DFT results

acid–base equilibrium C4H5O6⁻ ⇌ H⁺ + C4H4O6²⁻ in aqueous medium, ligand, in any protonation state: L-tartrate; ωB97M-V/SMD//B3LYP-D4 with no outer waters and a literature proton hydration energy (remark: this method missed its lab check; the method's mean absolute error on like measurements is 3.0 log units); pKa value at 25 °C 4.0; standard-state reaction Gibbs free energy (25 °C) 22.9 kJ/mol